{"formula": "Heusler LiAg₂Sn", "xc": "DFT-PBE", "density of states N(E) averaged over approximately E_F ± 0.4 eV [states/eV per atom]": 0.214}
{"formula": "monoclinic Al1 Au3 La1 Si1", "sg": "P2/m", "xc": "DFT-r2SCAN", "density of states N(E) averaged over approximately E_F ± 0.4 eV [states/eV per atom]": 0.345}
{"formula": "tetragonal Nb4 Ni1 Si1", "sg": "P4/mcc", "case": "copper replacing nickel (CuNi), 1 out of 4", "xc": "DFT-PBEsol", "density of states N(E) averaged over approximately E_F ± 0.4 eV [states/eV per atom]": 0.871}
{"formula": "B2 ZrRu", "case": "neutral zirconium antisite on the ruthenium site (ZrRu), periodic cell with 32 atoms", "xc": "r2SCAN+D3(BJ)-ATM", "density of states N(E) averaged over approximately E_F ± 0.4 eV [states/eV per atom]": 0.448}
{"formula": "tetragonal Co6 Ta1 Ti1", "sg": "P4/mmm", "case": "neutral cobalt vacancy (VCo) (next to 8 Co and 4 Ti), periodic cell with 32 atoms", "xc": "MS2", "density of states N(E) averaged over approximately E_F ± 0.4 eV [states/eV per atom]": 0.713}
{"formula": "trigonal ordered W₀.₅Mo₀.₅N", "sg": "P3m1", "case": "neutral molybdenum vacancy (VMo), (0001)-oriented, in-plane biaxial strain of +1%, supercell size 36 atoms", "xc": "DFT-PBE", "density of states N(E) averaged over approximately E_F ± 0.4 eV [states/eV per atom]": 0.468}
{"formula": "orthorhombic Hf1 N3 Zr2", "sg": "Immm", "xc": "DFT-PBEsol", "density of states N(E) averaged over approximately E_F ± 0.4 eV [states/eV per atom]": 0.312, "unscreened plasma energy averaged over polarisation directions [eV]": 8.155, "mean ρ_0 × λ over crystal directions [10⁻¹⁶ Ω m²]": 7.487, "mixing energy relative to HfN and ZrN in the Fm3̄m structure [meV per atom]": -4.227}
{"formula": "tetragonal Ag1 Au1 La2 Sb4", "sg": "P4̄m2", "xc": "DFT-r2SCAN", "density of states N(E) averaged over approximately E_F ± 0.4 eV [states/eV per atom]": 0.255}
{"formula": "TiTaSi4", "sg": "F222", "case": "As substituting for Si (14-fold site), 1 in 24", "xc": "DFT-PBE", "density of states N(E) averaged over approximately E_F ± 0.4 eV [states/eV per atom]": 0.294}
{"formula": "monoclinic Co2 Cu3 Ir1 Mo1 W1", "sg": "Pm", "xc": "MS2", "density of states N(E) averaged over approximately E_F ± 0.4 eV [states/eV per atom]": 0.843}
{"formula": "monoclinic ordered NbWS₂.₅TeSe₀.₅", "sg": "Pm", "xc": "r2SCAN+D3(BJ)", "remark": "doubtful: the average over energy may be far from the value at the Fermi level itself, and can even change the other way", "density of states N(E) averaged over approximately E_F ± 0.4 eV [states/eV per atom]": 0.347}
{"formula": "trigonal Pt1 Se1 Te1", "sg": "P3m1", "case": "arsenic replacing selenium (AsSe), 1 out of 9", "xc": "r2SCAN+rVV10", "remark": "doubtful", "density of states N(E) averaged over approximately E_F ± 0.4 eV [states/eV per atom]": 0.272}
{"formula": "HfZrAs4", "sg": "Pmn21", "case": "neutral Zr vacancy, 24-atom cell", "xc": "RPBE", "density of states N(E) averaged over approximately E_F ± 0.4 eV [states/eV per atom]": 0.309}
{"formula": "hexagonal Al1 C2 Nb3", "sg": "P6₃/mmc", "case": "neutral niobium vacancy (VNb) (3-fold site), periodic cell with 48 atoms", "xc": "r2SCAN+D3(BJ)", "density of states N(E) averaged over approximately E_F ± 0.4 eV [states/eV per atom]": 0.277}
{"formula": "orthorhombic Ge6 Pb1 Si1", "sg": "Amm2", "xc": "DFT (LDA)", "density of states N(E) averaged over approximately E_F ± 0.4 eV [states/eV per atom]": 0.099, "mixing energy relative to SiGe₃ and PbGe₃ in the Cmcm structure [meV per atom]": 52.61}
{"formula": "cubic C3 Ge1 Si4", "sg": "P4̄3m", "case": "phosphorus replacing carbon (PC), 1 out of 12", "xc": "DFT-PBE", "density of states N(E) averaged over approximately E_F ± 0.4 eV [states/eV per atom]": 0.051}